{"formula": "tetragonal Ru4FeSc3", "sg": "P4/mmm, tetragonal", "xc": "DFT (r2SCAN)", "Sc-3d N(EF) per eV per Sc atom": 0.36, "Fe-3d N(EF) per eV per Fe atom": 0.33, "Ru-4d N(EF) per eV per Ru atom": 0.85}
{"formula": "orthorhombic CrBa2N3", "sg": "Cmce, orthorhombic", "xc": "DFT (r2SCAN)", "Ba-5d N(EF) per eV per Ba atom": 0.086, "Cr-3d N(EF) per eV per Cr atom": 0.40, "N-2p N(EF) per eV per N atom": 0.070}
{"formula": "D03 GaFe3", "xc": "DFT (r2SCAN)", "Fe-3d N(EF) per eV per Fe atom": 1.37, "Ga-4s N(EF) per eV per Ga atom": 0.047, "Ga-4p N(EF) per eV per Ga atom": 0.29}
{"formula": "Mg2Pd4AuSb", "sg": "R-3m", "xc": "DFT (r2SCAN)", "Pd-4d N(EF) per eV per Pd atom": 0.26, "Au-5d N(EF) per eV per Au atom": 0.081, "Sb-5s N(EF) per eV per Sb atom": 0.070, "Sb-5p N(EF) per eV per Sb atom": 0.65}
{"formula": "orthorhombic Ni6Mo2P3", "sg": "Pmmn, orthorhombic", "xc": "DFT (r2SCAN)", "Mo-4d N(EF) per eV per Mo atom": 1.17, "Ni-3d N(EF) per eV per Ni atom": 0.60, "P-3p N(EF) per eV per P atom": 0.14}
{"formula": "orthorhombic Eu3LiO4", "sg": "Pnma, orthorhombic", "xc": "DFT (r2SCAN)", "Eu-5d N(EF) per eV per Eu atom": 0.046, "Eu-4f N(EF) per eV per Eu atom": 3.12, "O-2p N(EF) per eV per O atom": 0.11}
{"formula": "rhombohedral Al2CuPd4Y", "sg": "R-3m, rhombohedral", "xc": "DFT (r2SCAN)", "Y-4d N(EF) per eV per Y atom": 0.82, "Pd-4d N(EF) per eV per Pd atom": 0.22, "Cu-3d N(EF) per eV per Cu atom": 0.18, "Al-3p N(EF) per eV per Al atom": 0.54}
{"formula": "monoclinic AuV", "sg": "C2/m, monoclinic", "xc": "DFT (r2SCAN)", "V-3d N(EF) per eV per V atom": 0.82, "Au-5d N(EF) per eV per Au atom": 0.091}
{"formula": "TaNiZn", "sg": "Pmma", "xc": "DFT (r2SCAN)", "Ta-5d N(EF) per eV per Ta atom": 0.73, "Ni-3d N(EF) per eV per Ni atom": 0.31, "Zn-3d N(EF) per eV per Zn atom": 0.013}
{"formula": "Ca2CuAu3Zn4", "sg": "P-4m2", "xc": "DFT (r2SCAN)", "Ca-3d N(EF) per eV per Ca atom": 0.54, "Cu-3d N(EF) per eV per Cu atom": 0.075, "Au-5d N(EF) per eV per Au atom": 0.059, "Zn-3d N(EF) per eV per Zn atom": 0.006}
{"formula": "Ag2Ga4Al3", "sg": "C2/m", "xc": "DFT (r2SCAN)", "Ag-4d N(EF) per eV per Ag atom": 0.053, "Ga-4s N(EF) per eV per Ga atom": 0.083, "Ga-4p N(EF) per eV per Ga atom": 0.30, "Al-3p N(EF) per eV per Al atom": 0.23}
{"formula": "tetragonal AgFe4Hf5", "sg": "P4/mmm, tetragonal", "xc": "DFT (r2SCAN)", "Hf-5d N(EF) per eV per Hf atom": 0.40, "Fe-3d N(EF) per eV per Fe atom": 0.37, "Ag-4d N(EF) per eV per Ag atom": 0.058}
{"formula": "perovskite-type Rh3CeB", "xc": "DFT (r2SCAN)", "Ce-5d N(EF) per eV per Ce atom": 0.034, "Ce-4f N(EF) per eV per Ce atom": 3.49, "Rh-4d N(EF) per eV per Rh atom": 0.15, "B-2p N(EF) per eV per B atom": 0.024}
{"formula": "orthorhombic Bi3Rh4Sr2", "sg": "Cmce, orthorhombic", "xc": "DFT (r2SCAN)", "Sr-4d N(EF) per eV per Sr atom": 0.28, "Rh-4d N(EF) per eV per Rh atom": 0.79, "Bi-6s N(EF) per eV per Bi atom": 0.067, "Bi-6p N(EF) per eV per Bi atom": 0.48}
{"formula": "orthorhombic CuLa2Si3", "sg": "Fmmm, orthorhombic", "xc": "DFT (r2SCAN)", "La-5d N(EF) per eV per La atom": 0.62, "La-4f N(EF) per eV per La atom": 0.048, "Cu-3d N(EF) per eV per Cu atom": 0.065, "Si-3p N(EF) per eV per Si atom": 0.091}
{"formula": "tetragonal Au5CaSr4", "sg": "P4/mmm, tetragonal", "xc": "DFT (r2SCAN)", "Sr-4d N(EF) per eV per Sr atom": 0.84, "Ca-3d N(EF) per eV per Ca atom": 0.65, "Au-5d N(EF) per eV per Au atom": 0.048}